Simulation summary

| Compound | Symmetry | System | Functional | Remark | Result |
|---|---|---|---|---|---|
| ordered Hf0.5Zr0.5O2 | Pc, no. 7 | N_{O}-Al_{Zr}, polar orthorhombic phase, Hf and Zr in alternate (001) planes, charge +1, spin 1/2, on the O site with 1 Hf and 2 Zr at a mean 2.11 Å, about C1 symmetry, nucleus: Al with 4 O at 1.81 to 2.01 Å and 1 N at 1.93 Å, part of the defect, 1.93 Å from the atom with the most spin | DD-PBE0 on HSE06 geometries | the isotropic part lacks core polarization | ²⁷Al isotropic hyperfine coupling constant -32.4 MHz; ²⁷Al anisotropic hyperfine constant b (A∥ = a + 2b) 0.72 MHz |
| monoclinic ZrO2 | P21/c | F on O's site next to Sc on Zr's site, charge +1, spin 1/2, on the O site with 3 Zr at a mean 2.09 Å, about C1 symmetry, nucleus: Zr with 7 O at 2.04 to 2.26 Å, 2.26 Å from the atom with the most spin | DD-PBE0 on HSE06 geometries | - | e²qQ/h (⁹¹Zr) -36.1 MHz; Voronoi spin population of the atom -0.013 electrons |
| uncoated ZrN(100) substrate | - | ordered monolayer of the thiol C8H18S (R-SH → RS* + ½ H2, R = octyl), 3.18 molecules per nm², 1 per cell | rev-vdW-DF2 | this kind of calculation missed its lab check; such changes were mostly too negative | ΔWF upon coating 0.85 eV |
| TiSi2 | Cmcm, no. 63 | freestanding 1.82-nm-thick (110)-oriented thin film, 32 atomic layers, both faces Si-terminated and cut 0.40 Å above the next Si layer, 300 K, current along [1-10] | r2SCAN | not checked against measurements | ballistic-limit G/W (chemical potential shift Δμ = -0.2 eV) 3.56 G₀/nm; ballistic-limit G/W (chemical potential shift Δμ = -0.1 eV) 3.52 G₀/nm; ballistic-limit G/W (chemical potential shift Δμ = +0.1 eV) 5.40 G₀/nm; ballistic-limit G/W (chemical potential shift Δμ = +0.2 eV) 5.88 G₀/nm |
| polar orthorhombic (Pca21) HfO2 with uncompensated vacancies on 3.12% of the O sites | - | clamped to the polar phase's (111) plane at 0% biaxial strain, in its own lowest orientation, Hf32O62 cell | r2SCAN | not checked against measurements | min(apc, bpc, cpc) 5.028 Å; intermediate axis length of the pseudocubic unit cell 5.041 Å; longest pseudocubic lattice parameter 5.243 Å |
| first transition state of the Si-N bond-breaking wet-etch reaction of Si(OH)3-NH2 (SiN_x cluster model) with aqueous HF2⁻ | - | 4 further explicit waters, etchant at 1 mol/L, associative path; at this point: Si-F forms | ωB97M-V/SMD//B3LYP-D4 | - | Si-N Wiberg bond order (bond to the leaving group) 0.49; q_IAO(central Si) 1.90 e; IAO partial charge of the leaving nitrogen atom -0.78 e; WBI of the forming Si–F bond 0.16 |
| ferroelectric LiNbO3 | R3c | interstitial Pt, with the pure elements as reservoirs | rev-vdW-DF2 with HSE06 band edges | a lower state may be missing; an unsure finite-size correction; the guest may have taken a host atom's site; not checked against measurements | defect formation enthalpy with the Fermi energy at midgap 1.78 eV; defect charge state q (EF at midgap) 4 e |
| hydrogen-terminated 4H-SiC(0001) with one Si-H bond per top-layer Si atom | - | etch step (*C)2SiH2 + H(g) → (*C)SiH2• + *CH (H• breaking the Si-C back bond, from the C side; once the site has reacted with 1 H2), 0.98 nm² cell | r²SCAN+rVV10 | not checked against measurements; on the hexagonally stacked one of this polytype's two terraces | relative energy of the product at the best site found (separated reactants as zero) -0.60 eV |
| zinc-blende ZnSe | F-43m, no. 216 | Au_{Zn}, net spin 2 μB at charge +1 and 1 μB at charge 0 | DD-r²SCAN | from an extrapolated curve; such barriers missed their lab check, and real ones can be far lower | classical barrier for hole capture at charge state 0 (configuration-coordinate diagram) 0.01 eV; Marcus barrier for hole capture in charge state 0 0.01 eV |
| IrSi | Pnma, no. 62 | vacancy-mediated bismuth diffusion, on Si's site, paired with a vacancy of Si, axes b < a < c | RPBE on r²SCAN geometries | not checked against measurements | Eb(solute–vacancy), with Eb > 0 for attraction 0.68 eV |
| rhodium interstitial in amorphous Ta2O5 | - | charge +2, Fermi level at mid-gap, mean over cells' lowest sites | HSE06 on r²SCAN geometries | not checked against measurements; a learned potential made the glass | E_sol (ref. free Rh atom) -3.94 eV |
| F-terminated bixbyite In2O3(111) (3.4 F nm⁻²) | - | ligand transfer F* + Hacac → acac* + HF, which hands acac to a top In atom (originally bonded to 3 O and 3 F), 1.78 nm² cell | r²SCAN+rVV10 | this method missed its lab check on barriers; a barrierless path may exist; no saddle was found; the barrier may be largely the molecule's release from another site; the ligand ends on another atom; the reagent may bind far more strongly at the surface's O | intrinsic activation energy (relative to the adsorbed reactant) 0.73 eV |
| vapor-phase conversion of WBr5 and AlH(CH3)2 into WHBr4 and Al(CH3)2Br by exchange of ligands | - | - | PBE0-D3(BJ)//ωB97X-D3(BJ) | not checked against measurements; strong spin-orbit coupling is left out | reaction enthalpy ΔHr (298 K) -94.5 kJ mol⁻¹ |
| MoP | P-6m2, no. 187 | iridium diffusing interstitially | PBEsol on r²SCAN geometries | not checked against measurements | Em (3D) 1.94 eV; formation energy of the highest transition state for Ir migration, referenced to bulk Ir 7.59 eV |
| amorphous Ga-Zn mixed oxide with a molar Ga-to-Zn ratio of 1:2 | - | O atom (neighbours Zn at 1.92 Å (which has 3 O), Zn at 1.98 Å (4 O), Zn at 1.99 Å (4 O), Zn at 2.04 Å (4 O)), defect-free, quenched sample 7, 1 eV broadening, energy scale calibrated to ZnO's measured peak | LAK with a full core hole on r²SCAN geometries | such values missed their lab check; a learned potential made the glass | photon energy at which the O K-edge absorption cross section first reaches 0.25 Mb 532.19 eV; normalized first moment of the O K-edge XAS spectrum over 528–548 eV 538.81 eV; location of the 1st of 3 maxima in the O K-edge absorption cross-section 534.2 eV; E_peak (O K-edge XAS, 2nd of 3 peaks) 538.4 eV; energy of the 3rd of 3 peaks in the O K-edge XAS spectrum 542.2 eV |
| α-cristobalite SiO2(101) with 4.9 single silanols per nm² | - | band of the Si-O stretch of O bonded to Hf and Si (one mode per cell) at the reacting site after the step Hf-O-H* + InMe3 → Hf-O-InMe2* + CH4 (earlier: HfCl4 binds at O-H and loses Cl as HCl, then H2O replaces the grafted group's Cl with OH, releasing HCl (three times)), 1.6 nm² cell | PBEsol | not checked against measurements; noisy force constants; the product may have lower forms; rough, from few k-points | infrared band strength per cell, summed over the two in-plane axes 110 km/mol |
| the reaction Al(CH3)2Cl* → Al(CH3)2* + Cl* on Al/Ni-terminated NiAl(110) precovered with 1.2 iPr-dad per nm² | - | 1.64 nm² cell, iPr-dad: 1,4-diisopropyl-1,4-diazabutadiene | harmonic transition-state theory on optB88-vdW//rev-vdW-DF2 | the same calculation in rev-vdW-DF2 missed its lab check on clean surfaces' barriers; the saddle has no imaginary mode on a rigid slab; may be too fast, as any rise to the separated fragments isn't counted | log10(k1/s⁻¹), forward step, T = 200 °C 10.9; log10(k1/s⁻¹), forward step, T = 300 °C 11.3; log10(k1/s⁻¹), forward step, T = 400 °C 11.5; log10 of the reactive sticking probability at 300 °C, assuming no blocking by the layer 0.0 |
| reaction TiCpCl3* → Ti(cyclo[CCHCHCHCH])Cl3* + H* on Al-terminated γ-TiAl(110) precovered with 6.6 H per nm² | - | 1.37 nm² cell | harmonic transition-state theory on RPBE//rev-vdW-DF2 | the layer has a lower arrangement that the search missed; counts from the reactant's rearranged layer; the top may be too high, as its layer is in a higher form than the reactant's; may be too fast, as any rise to the separated fragments isn't counted | log10 of the reactive sticking probability at 300 °C, assuming no blocking by the layer -12.6 |
| SiO2 on 4H-SiC(11-20) | - | O atom (bonded to 3 Si at 1.75 to 1.85 Å; 4.2 Å from the defect's centre; 0.6 Å into the amorphous SiO2 from the interface) at an O vacancy (charge +2; 1.7 Å into the amorphous SiO2 from the interface) in a stack | r²SCAN ΔSCF on HSE06 geometries | atoms' shifts narrowly missed their lab check; one small model of the interface; a bond of the stack has broken | defect-induced shift in the O 1s binding energy of the same atom 2.50 eV |
| surface reaction HCOOH* → HCOO* + H* over Rh(111) in the presence of 1.3 adsorbed acac groups per nm² | - | 1.57 nm² cell, acac: acetylacetonate | rev-vdW-DF2 | this method missed its lab check on clean surfaces' barriers; the clean surface's value is doubtful; the clean surface's cell may differ in width | ETS(covered) − ETS(clean), both relative to the gas phase -0.07 eV |
| TaN | P-62m, no. 189 | Cu solute, rich limits set by the pure elements or spontaneous vacancies, ignoring other compounds | r2SCAN | not checked against measurements; may not be converged with the cell's size; this route is in doubt | equilibrium interstitial diffusion activation energy Q in the Ta-rich limit, measured from its lowest-energy site 5.68 eV; equilibrium interstitial diffusion activation energy Q in the N-rich limit, measured from its lowest-energy site 8.38 eV |
| alpha-Al2O3 | R-3c, no. 167 | Pt_{Al}, charge -2, spin 1/2, about C1 symmetry, nucleus: O with 3 Al at 1.76 to 1.89 Å and 1 Pt at 2.02 Å, 2.02 Å from the atom with the most spin | r²SCAN on HSE06 geometries | this charge is never the stable one | ¹⁷O quadrupole coupling constant 1.80 MHz; Voronoi spin population of the atom 0.039 electrons |
| Cu | Fm-3m, no. 225 | P atom adsorption on the (100) surface, unreconstructed, with the step along [011], on the vicinal (9 -1 1) surface with terraces 11.4 Å wide, one P per 7.6 Å of step | r²SCAN+rVV10 on rescaled PBEsol geometries | this method missed its lab check | E_terrace − E_step (total energies at the most stable site of each kind, positive if the step is preferred) 0.09 eV; change in step line energy upon P segregation from the terrace to the step edge -12 meV/Å; log10 of the step-to-terrace site occupancy ratio (most stable site of each, dilute Boltzmann estimate at 25 °C) 1.5; log10 of the step-to-terrace site occupancy ratio (most stable site of each, dilute Boltzmann estimate at 200 °C) 0.9; log10 of the step-to-terrace site occupancy ratio (most stable site of each, dilute Boltzmann estimate at 400 °C) 0.7 |
| reaction TiCpCl3* → TiCl3* + (Cp)* on Al-terminated Al3Ti(110) precovered with 17.1 H per nm² | - | 1.4 nm² cell | RPBE//rev-vdW-DF2 | the layer rearranges into a higher form than its reference, and a lower one may exist; the search may have missed a lower arrangement of the layer; the path may rise further; any barrier to entering the layer is left out; only an estimate, as no saddle converged | ETS − E(gas-phase reactant) 1.78 eV |